- rutile TiO$_{2}$ (P4$_{2}$/mnm, #136), Al–Mg defect pair (Al$_\text{Ti}$–Mg$_\text{Ti}$): HSE06 (remark: sensitive to the host's soft mode; the host may rearrange around Al_Ti–Mg_Ti(+1)) complex binding energy (energy released on pairing) for Fermi level at the host's own trapped hole's level 0.72 eV
- pyrite PtN$_{2}$(110) slab, terminated by PtN$_{2}$ (out of Pt$_{2}$N$_{2}$) over N and, on the other side, terminated by N over Pt (out of Pt$_{2}$N$_{2}$) and N: r2SCAN surface energy γ̄ (mean of top and bottom surfaces) 2.79 J/m^2, mean tensile surface stress averaged over in-plane directions -0.4 N/m
- Fe$_{2}$MgO$_{4}$(001) slab (Cmcm, #63), terminated by O over Fe, from the bulk band edges: HSE06 ionization potential 7.4 eV
- Au$_{2}$SrO$_{4}$ (I4$_{1}$/a, #88), Sr self-interstitial (Sr$_\text{i}$): r2SCAN with HSE06 band edges (remark: further charges may be stable) no. of unpaired e⁻ (charge +2) 0.00, no. of unpaired e⁻ (charge +1) 1, no. of unpaired e⁻ (charge 0) 0.00
- orthorhombic PbCsBr$_{3}$(101) slab (Pnma, #62), terminated by Br over Cs, from the bulk band edges: r2SCAN+rVV10 electron affinity (EA) 3.0 eV
- ordered CdSe$_{0.25}$S$_{0.75}$ (Pmn2$_{1}$, #31), missing Cd atom (v$_\text{Cd}$), site 2a at 0 0.16 0, in the growth that favours it most: r2SCAN+rVV10 with HSE06 band edges (remark: further charges may be stable) defect formation energy at mid-gap 2.19 eV
- MnB$_{4}$ (Pnnm, #58), Te in dilute solid solution: r2SCAN (remark: it replaces B) enthalpy of solution at saturation 8.95 eV, solute relaxation volume 15.2 Å³ per solute atom
- MgP$_{4}$ (P2$_{1}$/c, #14), O atom occupying a P lattice site (O$_\text{P}$), site 4e at 0.25 0.21 0.75: HSE06 (remark: further charges may be stable) (+/−) level relative to the valence band maximum 0.67 eV, (+/−) level's depth below the conduction band minimum 0.53 eV
- AlMnSi(001) slab (I4mm, #107), terminated by Si over Mn, from the bulk band edges: r2SCAN ionization potential 4.9 eV
- Ti$_{7}$Ca$_{2}$O$_{16}$(2$\bar{1}$$\bar{1}$3) slab (R$\bar{3}$, #148), terminated by 5 O over 3 O: r2SCAN theoretical surface band gap 2.84 eV
- Bi$_{3}$TeO$_{9}$B (P6$_{3}$, #173), Te-on-Bi antisite (Te$_\text{Bi}$): r2SCAN with HSE06 band edges (+/3−) level relative to the valence band maximum 2.80 eV, (+/3−) level's depth below the conduction band minimum 1.23 eV
- wurtzite ZnO, Rh atom occupying a Zn lattice site (Rh$_\text{Zn}$): DD-RSH-CAM (3+/2+) level relative to the valence band maximum 0.50 eV, (3+/2+) level's depth below the conduction band minimum 3.42 eV, (2+/+) level relative to the valence band maximum 1.62 eV, (2+/+) level's depth below the conduction band minimum 2.30 eV, (+/0) level relative to the valence band maximum 1.74 eV, (+/0) level's depth below the conduction band minimum 2.18 eV